Within DD-r²SCANH, a neutral vacant O site (VO) (5-fold site) in Ba2AgSbO6 (space group I4/m) (50-atom cell) is found to have a theoretical largest energy gap near the Fermi level of 1.126 eV and a theoretical energy of the lowest unoccupied state relative to the highest occupied state of 0.670 eV.

Nb substituting for Ti (NbTi) in TiAl2Cl8 (space group C2/c) (1 in 4) was studied in LDA (remark: doubtful), where its theoretical largest energy gap near the Fermi level equals 0.678 eV.

Hg substituting for Zn (HgZn) in ordered Cd0.5Zn0.5SiP2 (space group I-4) (1 in 5) was studied in r²SCAN, where its theoretical largest energy gap near the Fermi level equals 1.642 eV and its theoretical energy of the lowest unoccupied state relative to the highest occupied state equals 1.642 eV.

Nb substituting for Pt (NbPt) in Ba4PtO6 (space group R-3c) (1 in 4) was studied in r²SCAN+rVV10, where its theoretical largest energy gap near the Fermi level equals 2.084 eV and its theoretical energy of the lowest unoccupied state relative to the highest occupied state equals 0.000 eV.

AgGaSTe (space group I212121) was studied in HSE06, where its theoretical largest energy gap near the Fermi level equals 1.576 eV and its theoretical energy of the lowest unoccupied state relative to the highest occupied state equals 1.576 eV.

A neutral vacant Sc site (VSc) in ordered Sc0.5Ga0.5N (space group R-3m) (28-atom cell) was studied in r²SCAN (remark: doubtful: the moment doesn't fit the electron count, so bands are partly filled on this k-mesh), where its theoretical largest energy gap near the Fermi level equals 1.927 eV and its theoretical energy of the lowest unoccupied state relative to the highest occupied state equals 0.000 eV.

In4Ga2Se5S (space group P3m1) was studied in LDA, where its theoretical largest energy gap near the Fermi level equals 0.233 eV and its theoretical energy of the lowest unoccupied state relative to the highest occupied state equals 0.233 eV.

Within HSE06, Ba4Pd8SbS15 (space group Cm) is found to have a theoretical largest energy gap near the Fermi level of 0.489 eV, a theoretical energy of the lowest unoccupied state relative to the highest occupied state of 0.489 eV and a largest local magnetic moment (spin contribution) of 0.459 Bohr magnetons.

A neutral H interstitial in Sr2TlSbO6 (space group R-3) (30-atom cell) was studied in r²SCAN, where its theoretical largest energy gap near the Fermi level equals 1.447 eV and its theoretical energy of the lowest unoccupied state relative to the highest occupied state equals 0.000 eV.

GeBiTe3 (space group P-31m) was studied in rMGGAC, where its theoretical largest energy gap near the Fermi level equals 1.111 eV and its theoretical energy of the lowest unoccupied state relative to the highest occupied state equals 1.111 eV.

Ag substituting for Cu (AgCu) (site 1 of 2) in FrRbCu2Te2 (space group Cm) (1 in 12) was studied in DD-r²SCANH, where its theoretical largest energy gap near the Fermi level equals 1.777 eV and its theoretical energy of the lowest unoccupied state relative to the highest occupied state equals 1.777 eV.

Within HSE06+D3, P substituting for O (PO) (1-fold site) in SeO2 (space group P212121) (1 in 16) is found to have a theoretical largest energy gap near the Fermi level of 2.244 eV, a theoretical energy of the lowest unoccupied state relative to the highest occupied state of 2.244 eV, a net magnetic moment of the simulation cell (spin only) of 1 Bohr magnetons and a largest local magnetic moment (spin contribution) of 0.398 Bohr magnetons.

ordered In0.125Ga0.875N (space group Pm) was studied in HSE06, where its theoretical largest energy gap near the Fermi level equals 2.577 eV and its theoretical energy of the lowest unoccupied state relative to the highest occupied state equals 2.577 eV.

Ge (space group P42/mnm) was studied in AM05, where its theoretical largest energy gap near the Fermi level equals 0.907 eV and its theoretical energy of the lowest unoccupied state relative to the highest occupied state equals 0.907 eV.

Within HSE06, N substituting for O (site 2 of 4) in VP2O7 (space group P1) (1 in 28) is found to have a theoretical largest energy gap near the Fermi level of 3.160 eV, a theoretical energy of the lowest unoccupied state relative to the highest occupied state of 3.160 eV, a net magnetic moment of the simulation cell (spin only) of 3 Bohr magnetons and a largest local magnetic moment (spin contribution) of 0.778 Bohr magnetons.

A neutral vacant Al site (VAl) (site 1 of 4) in In3Al4P2As5 (space group Cm) (42-atom cell) was studied in HSE12 (remark: doubtful), where its theoretical largest energy gap near the Fermi level equals 1.184 eV, its net magnetic moment of the simulation cell (spin only) equals 3 Bohr magnetons and its largest local magnetic moment (spin contribution) equals 0.289 Bohr magnetons.

Within DD-r²SCANH, MgCd3Se4 (space group P3m1) is found to have a theoretical largest energy gap near the Fermi level of 2.409 eV and a theoretical energy of the lowest unoccupied state relative to the highest occupied state of 2.409 eV.

ordered BaS0.25Se0.75 (space group R-3m) was studied in HSE06, where its theoretical largest energy gap near the Fermi level equals 2.865 eV and its theoretical energy of the lowest unoccupied state relative to the highest occupied state equals 2.865 eV.

Within r²SCAN+D3(BJ), a neutral vacant Ga site (VGa) (site 1 of 2) in YSc2Ga3N6 (space group C2/m) (36-atom cell) (remark: doubtful: the moment doesn't fit the electron count, so bands are partly filled on this k-mesh) is found to have a theoretical largest energy gap near the Fermi level of 1.667 eV and a theoretical energy of the lowest unoccupied state relative to the highest occupied state of 0.000 eV.

Within HSE06, Na2MnSnBr6 (space group R3) is found to have a theoretical largest energy gap near the Fermi level of 3.557 eV, a theoretical energy of the lowest unoccupied state relative to the highest occupied state of 3.557 eV and a largest local magnetic moment (spin contribution) of 4.558 Bohr magnetons.

A neutral S vacancy (site 4 of 4) in HgZn5S4Se2 (space group P1) (24-atom cell) was studied in LAK, where its theoretical largest energy gap near the Fermi level equals 1.786 eV and its theoretical energy of the lowest unoccupied state relative to the highest occupied state equals 1.786 eV.

Ti substituting for Zr (next to 6 S) in Zr2Sn3S7Se3 (space group P1) (1 in 4) was studied in HSE06+D3(BJ), where its theoretical largest energy gap near the Fermi level equals 1.318 eV and its theoretical energy of the lowest unoccupied state relative to the highest occupied state equals 1.318 eV.

wurtzite-stannite Ag2HgSnS4 was studied in r²SCAN, where its theoretical largest energy gap near the Fermi level equals 0.374 eV and its theoretical energy of the lowest unoccupied state relative to the highest occupied state equals 0.374 eV. Measurements on Ag2HgSnS4 (Pmn21) find a band gap of 1.32 eV (wurtzite-stannite).

Ge substituting for Zn in ilmenite-type ZnSiO3 (space group R-3) (1 in 8) was studied in r²SCAN+rVV10, where its theoretical largest energy gap near the Fermi level equals 2.764 eV and its theoretical energy of the lowest unoccupied state relative to the highest occupied state equals 2.764 eV.

Within HSE06, a neutral vacant Fe site (VFe) (site 2 of 2) in angelellite (Fe4As2O11) (34-atom cell) (remark: not the ground state) is found to have a theoretical largest energy gap near the Fermi level of 1.275 eV, a theoretical energy of the lowest unoccupied state relative to the highest occupied state of 1.275 eV, a net magnetic moment of the simulation cell (spin only) of 32 Bohr magnetons and a largest local magnetic moment (spin contribution) of 4.153 Bohr magnetons.

A neutral Cu interstitial in AgIn5S4Se4 (space group P-42m) (28-atom cell) was studied in HSE06, where its theoretical largest energy gap near the Fermi level equals 0.922 eV and its theoretical energy of the lowest unoccupied state relative to the highest occupied state equals 0.000 eV.

beta-cristobalite SiO2 (space group I-42d) was studied in r²SCAN+D3(BJ)-ATM, where its theoretical largest energy gap near the Fermi level equals 6.653 eV and its theoretical energy of the lowest unoccupied state relative to the highest occupied state equals 6.653 eV. Experiment gives SiO2 (amorphous) a band gap of 9.1 eV.

Within HSE06, Ga substituting for Zn (GaZn) in Cu2ZnSiSTe3 (space group Cm) (1 in 4) is found to have a theoretical largest energy gap near the Fermi level of 0.431 eV and a theoretical energy of the lowest unoccupied state relative to the highest occupied state of 0.000 eV.

Within B3LYP, Zn substituting for Cd (ZnCd) in ordered CdSnP0.5As1.5 (space group C2) (1 in 8) is found to have a theoretical largest energy gap near the Fermi level of 0.510 eV and a theoretical energy of the lowest unoccupied state relative to the highest occupied state of 0.510 eV.

Within MVS, Nb substituting for Si (NbSi) (6-fold site) in gamma-Si3N4 (space group Fd-3m) (16.7% Nb) is found to have a theoretical largest energy gap near the Fermi level of 0.838 eV and a theoretical energy of the lowest unoccupied state relative to the highest occupied state of 0.000 eV. When undoped Si3N4 (c (cubic), Fd-3m) is measured, the band gap is 4.8 eV.

The neutral O self-interstitial (O_i) in HfTi2O6 (space group Cm) (36-atom cell) was studied in HSE06, where its theoretical largest energy gap near the Fermi level equals 3.829 eV and its theoretical energy of the lowest unoccupied state relative to the highest occupied state equals 3.829 eV.

Within HISS, Bi substituting for Ge (BiGe) in GeO2 (space group Ama2) (1 in 12) is found to have a theoretical largest energy gap near the Fermi level of 2.653 eV, a theoretical energy of the lowest unoccupied state relative to the highest occupied state of 2.239 eV, a net magnetic moment of the simulation cell (spin only) of 1 Bohr magnetons and a largest local magnetic moment (spin contribution) of 0.302 Bohr magnetons. When undoped GeO2 (rutile, P42/mnm) is measured, the band gap is 4.68 eV.